Calculations on the gas-phase dissociation MoEtCl3⁺ (rearranged) → MoEtCl2 + Cl⁺ with ωB97M-V//ωB97X-D3(BJ) (remark: not checked against measurements) yield a reaction energy for dissociation at 0 K of 8.46 eV.
With r²SCAN+rVV10, we obtain for an unsupported (001) thin film of β-phase (C2/m) Ga$_{2}$O$_{3}$ with a thickness of 6 cation layers (indexed on a 12.2 × 3.0 × 5.8 Å cell, at +2% biaxial strain, bare) (remark: not checked against measurements) an ECN of cation layer 1 from each surface, averaged over the two sides of 3.7, an ECN of cation layer 2 from each surface, averaged over the two sides of 4.5 and an ECN of cation layer 3 from each surface, averaged over the two sides of 4.9.